{"formula": "free-standing (100) film of 3 cation layers cut from body-centred tetragonal (P42/mnm) AlN", "case": "indices in the a, b, c = 5.3, 5.3, 3.1 Å setting, adsorbate-free", "xc": "one-shot HSE06 on r2SCAN+rVV10 orbitals and geometries", "remark": "this method missed its lab check; the k-mesh can miss a band edge", "average bulk-referenced IP of the two surfaces [eV]": 6.67}
{"formula": "shorted parallel-plate capacitor made of (0001)-oriented WZ Al0.67Sc0.33N and (111)-oriented, titanium-terminated TiN electrodes", "case": "8 cation planes thick, ordered alloy with zigzag chains of the rarer cation, rock-salt TiN strained to fit the film, abrupt single-domain model, with 2/3 N added for each outermost cation at its top interface, polarized toward the top interface, at the interface that the polarization points away from", "xc": "r2SCAN+rVV10", "remark": "not checked against measurements; the electrode is strained by up to 5.6%", "interplanar distance from the film's interfacial cation layer to the nearest electrode plane [Å]": 2.46, "first-layer buckling of the electrode [Å]": 0.08, "net charge of the nearer electrode half by Bader partitioning, normalised to interface area [e/nm²]": 5.88, "mean N Bader charge (outermost N sites of the film) [e]": -2.18, "max. height of film N above the film's terminating cation layer [Å]": 0.86}
{"formula": "H-saturated Si(100)-(2×1) dimer surface, one H per dimer atom", "case": "reaction Si-H* + Hf(NEtMe)4 → Si-Hf(NEtMe)3* + HNEtMe (ligand exchange on a hydrogen-ended surface), 1.18 nm² slab cell", "xc": "ωB97M-V//r2SCAN+rVV10", "remark": "not checked against measurements; a lower path may exist; crowded by its periodic images", "E_a from the adsorbed state [eV]": 0.87, "relative energy of the transition state (zero = separated reactants) [eV]": -0.12, "reverse reaction barrier relative to the adsorbed product state [eV]": 0.41}
{"formula": "pristine cobalt (0001) substrate", "case": "surface Co atom (bonded to 9 Co, and to S of the adsorbate; 0.1 Å above the adsorbate-free surface's top heavy atom; one of 2 alike) beside reacted BuSH (split into C4H9S (on Co) and H (on Co)), coverage = 1.19/nm2", "xc": "RPBE ΔSCF on r2SCAN+rVV10 geometries", "remark": "its lab check passed, but had no case like this; other products may be lower; about the mean of a spin-split line", "ΔE_B(Co 2p3/2) relative to the substrate line [eV]": -0.17}
{"formula": "reaction Mo(C2H4)(CO)5(g) + e⁻ → Mo(CO)5⁻(g) + C2H4(g)", "xc": "PBE0-D3(BJ)//ωB97X-D3(BJ)", "remark": "not checked against measurements", "thermochemical threshold E_th(0 K) [eV]": -0.81}
{"formula": "third intermediate in the aqueous cleavage of the Si-O bond of SiF3-OB(OH)3⁻ (a cluster model of borosilicate glass) by OH⁻", "case": "3 further explicit waters, etchant at 1 mol/L, associative path; at this point: adduct", "xc": "ωB97M-V/SMD//B3LYP-D4", "remark": "continuum solvation is poor at so high a charge", "Wiberg bond order (WBO) of the silicon–oxygen bond to the leaving group": 0.38, "net atomic charge of the silicon centre from intrinsic atomic orbitals [e]": 1.93, "IAO partial charge of the leaving oxygen atom [e]": -0.74}
{"formula": "reaction Ru(Me-amd)2(CO)2* → Ru(CH3NC(CH3)NCH2)(Me-amd)(CO)2* + H* on Ru(0001) precovered with 10.1 H per nm²", "case": "1.59 nm² cell, Me-amd: N,N'-dimethylacetamidinate", "xc": "r2SCAN+rVV10//rev-vdW-DF2", "remark": "the same calculation in rev-vdW-DF2 missed its lab check on clean surfaces' barriers; the search may have missed a lower arrangement of the layer", "activation energy from the adsorbed reactant [eV]": 0.88}
{"formula": "a-InGaO (In:Ga = 3:1)", "case": "O atom (bonded to 1 In and 2 Ga; 2.27 Å from the defect) at interstitial H (charge -1; as H on metal; nearest metals Ga at 1.7 Å, In at 1.7 Å, Ga at 2.6 Å, In at 2.9 Å and In at 3.4 Å)", "xc": "LAK on r2SCAN geometries", "remark": "such values missed their lab check; a learned potential made the glass; usually not the lowest form at this charge; includes a lasting rearrangement of the glass", "¹⁷O C_Q [MHz]": 4.00}
{"formula": "gaseous InCl(OH2)", "case": "name: aquachloroindium", "xc": "ωB97X-D3(BJ)", "zero-point energy correction [eV]": 0.682, "lowest harmonic vibrational wavenumber [cm⁻¹]": 143, "maximum harmonic vibrational wavenumber [cm⁻¹]": 3906}
{"formula": "wz-AlN with a cation-site B concentration of 16.7%", "case": "(0001) film, biaxial strain ε = 0%, one quasi-random cation arrangement in an Al40B8N48 cell", "xc": "r2SCAN+rVV10", "remark": "not checked against measurements", "longitudinal sound velocity v_33^D [km/s]": 11.23}
{"formula": "P42/nmc tetragonal Hf0.5Zr0.5O2, Ca on 3.12% of cation sites, compensating O vacancies on 1.56% of O sites", "case": "in-plane cell vectors of the polar phase's (001) plane scaled by -2% biaxial strain, own orientation of lowest energy, one special quasi-random Zr16Hf15CaO63 cell", "xc": "PBEsol", "remark": "the same calculation in r2SCAN+rVV10 missed its lab check", "energy difference from the polar Pca2_1 film, E − E_film(Pca2_1) [meV per formula unit]": 26.8}
{"formula": "a-InGaZnO (In:Ga:Zn = 5:1:3)", "case": "In atom (bonded to 5 O at 2.09 to 2.19 Å), quenched, defect-free, sample ID 3", "xc": "r2SCAN with semicore states", "remark": "such values missed their lab check, which had only other elements; a learned potential made the glass; the sign means little, as η is near 1", "¹¹⁵In quadrupolar coupling constant C_Q [MHz]": 255}
{"formula": "an isolated pair of neutral B and Kr atoms", "case": "lowest electronic state found, spin-unrestricted", "xc": "scalar-relativistic Hartree-Fock", "remark": "unlike r2SCAN's", "N↑ − N↓ at 0.8 Å separation": 3, "N↑ − N↓ at 1.3 Å separation": 3, "N↑ − N↓ at 1.4 Å separation": 3, "N↑ − N↓ at 1.5 Å separation": 3, "N↑ − N↓ at 1.6 Å separation": 3}
{"formula": "added Ir atom in a-HfSiO4", "case": "for q = +1, averaged over cells with only the lowest-energy site of each counted", "xc": "r2SCAN", "remark": "a learned potential made the glass", "q_Bader(Ir) [e]": 0.52, "spin moment of the whole cell (N↑ − N↓) [Bohr magnetons]": 0}
{"formula": "gaseous TiCl2(NH3)", "case": "name: amminedichlorotitanium", "xc": "binary-encounter-Bethe (BEB) theory on Hartree-Fock orbitals with an ωB97M-V threshold", "remark": "not checked against measurements; Hartree-Fock's electronic state may differ from DFT's", "total cross section for ionization by electron impact at 8 eV [Å²]": 0.0616, "total cross section for ionization by electron impact at 10 eV [Å²]": 0.219, "total cross section for ionization by electron impact at 12 eV [Å²]": 0.564, "total cross section for ionization by electron impact at 15 eV [Å²]": 2.54, "total cross section for ionization by electron impact at 20 eV [Å²]": 5.53, "total cross section for ionization by electron impact at 30 eV [Å²]": 9.45}
{"formula": "clean (110) surface of tungsten", "case": "reaction WCl5 → WCl4* + Cl* at a full inhibitor layer of acetylacetone (enol) (bound by Hacac → C5H7O2* + ½ H2; 2.7 per nm²), less one molecule per cell,, lateral cell area: 1.48 nm²", "xc": "r2SCAN+rVV10", "shorter forming-or-breaking W-Cl distance at the TS [Å]": 2.53, "longer active W-Cl distance in the transition state [Å]": 2.93, "transition-state W–W distance between the reacting atoms [Å]": 2.70}